Computed values

polar Pca2₁ phase of ZrO₂ with 6.25 cat.% Ga and compensating vacancies on 1.56% of O sites, ε = -1% (biaxial), (001) film, Zr₃₀Ga₂O₆₃ SQS supercell, uniform P reversal, spacer and polar layers trading places | DFT-LDA (remark: the same calculation in r2SCAN+rVV10 missed its lab check; real films switch at far lower fields) | intrinsic coercive field for forward switching, from the steepest slope of the energy path 9.2 MV/cm | intrinsic coercive field from the maximum slope of the switching path, backward 5.6 MV/cm